Computed values

compound & case & method & mean separation of the defect's silicon atom from 2 neighbouring oxygen atoms [Å] \\
\hline
cubic yttrium(III) oxide & Si-Zr pair (Si_Y–Zr_Y), C1-symmetric defect with net charge -1 & PBEsol at r2SCAN's lattice & 1.733 \\